Computed values

When an Au-for-Ti substitution (Au_Ti) in Ti2CN [I41/amd] (chemically ordered alloy) is calculated with r2SCAN meta-GGA, the Bader charge on Au is 0.25 e, the μ(Au) is 0 Bohr magnetons, the defect relaxation volume is 7.5 Å^3, the nearest Au–C separation is 2.04 Å and the nearest Au–N separation is 2.39 Å.
When Au_Os at the (0001) I2 stacking fault in Os [P63/mmc] is calculated with r2SCAN meta-GGA, the Q_Bader(Au), site nearest the fault plane is -0.38 e, the d_min(Au–X) at the site nearest the fault plane, X = any neighboring atom is 2.753 Å, the Bader charge on Au in the bulk-like region far from the fault is -0.39 e, the distance between Au and its closest neighboring atom, far from the fault is 2.728 Å and the defect relaxation volume away from the fault, in the bulk-like region is 2.8 Å^3.
We ran r²SCAN on r²SCAN+rVV10 geometries on a surface Au atom (bonded to 9 Au, and to Cl of the adsorbate; level with the adsorbate-free surface's top heavy atom; one of 3 alike) beside the adsorbed product of the step MoO2Cl2 → MoO2Cl* + Cl* on uncovered (111) face of gold (adsorbate coverage of 0.86 per nm²) (remark: the real surface's full reconstruction is left out; the product may have lower forms) and found that its Au Bader charge (ground state) is 0.08 e and its q_Bader(Au) with the core hole (hole charge included) is 0.41 e.
We ran r2SCAN meta-GGA on Au hopping between interstitial positions in titanium silicide TiSi2 [Cmcm] (a < c < b) and found that its net atomic charge of Au from Bader analysis, lowest-energy state is -2.72 e, its local magnetic moment on Au in the most stable configuration is 0 Bohr magnetons, its defect-induced volume change upon relaxation, lowest-energy state is 30.4 Å^3, its d_min(Au-Si) in the lowest-energy configuration is 2.29 Å and its d_min(Au-Ti) in the lowest-energy configuration is 2.78 Å.